Simulation summary

formula  space group  case  method  nearest-neighbor distance of Rh in bulk, q = +1 [Å]  q_Löwdin(Rh), bulk, defect charge +1 [e]
silicon  Fd-3m, no. 227  Si-site Rh impurity at the 90-degree Shockley partial dislocation, Burgers vector 1/6⟨112⟩, line along ⟨110⟩, glide plane (111), core structure: glide set, with the single-period reconstruction, one defect per 15.4 Å of line  r2SCAN  2.33  0.17